| Compound | Symmetry | System | Method | Remark | Result |
|---|---|---|---|---|---|
| the reaction TaCl2* → TaCl* + Cl* on N-terminated ε-TaN(10-11) | - | - | harmonic transition-state theory on optB88-vdW//rev-vdW-DF2 | the same calculation in rev-vdW-DF2 missed its lab check on barriers | log10 of the forward rate constant in s⁻¹ at 200 °C 10.6; log10 of the forward rate constant in s⁻¹ at 300 °C 11.0; log10 of the forward rate constant in s⁻¹ at 400 °C 11.2; log10 of the reverse reaction rate per site in s⁻¹ at unit coverages and 300 °C 7.9 |
| Ni3Si | Pm-3m | jump of one host Si atom into a neighboring Si vacancy, 3.46 Å jump with fractional vector 1, 0, 0 | RPBE | not checked against measurements; not relaxed in its magnetic state | migration barrier 2.53 eV |